Calculated properties

Calculations on Pb6SSe2Te3 (C2/m) with GGA-PBE yield a mean Pb-site bond distance (CN = 6) of 3.177 Å.

Calculations on CsCu2Br3 (Cmcm) (on the lattice of CsCu2I3) with GGA-PBEsol yield a lowest q = 0 optical phonon frequency ν_opt (minus sign if imaginary) of -47.73 cm^-1, an average ε∞ of 3.432 and an isotropically averaged refractive index n(λ → ∞) of 1.853.

With GGA-PBEsol, we obtain for a sheet of ZrSnS4 (+2.4% uniaxial strain in its plane, at right angles to a shortest lattice vector, other dimensions held) a lowest q = 0 optical phonon frequency ν_opt (minus sign if imaginary) of 27.44 cm^-1.

With GGA-PBE, we obtain for monoclinic aluminum orthoniobate (+1.5% biaxial strain in the (100) plane) a maximum distance from Al to its first-shell neighbors of 2.010 Å and an ε⊥ (normal to the (100) plane) of -1.261 %.

Calculations on K5NaSe3 (P-62m) with SevenNet-0 (machine-learned potential) yield a formation energy of -0.98 eV per atom.

With GGA-PBEsol, we obtain for HfTi3Si8 (C222) a maximum distance from Hf to its first-shell neighbors of 2.835 Å.

Calculations on Li2FeNiO4 (I-4m2) with SevenNet-0 (machine-learned potential) yield a bulk modulus K of 89 GPa.

Calculations on TiTa3N4 (R-3m) (at 2 GPa) with GGA-PBE yield an electronic DOS in a window of about ±0.2 eV centered on the Fermi energy of 0.443 states/eV per atom.